Simulation summary

Na2BeSi5 (I-42d) by DFT-PBE => magnetic moment 0.00 Bohr magnetons per atom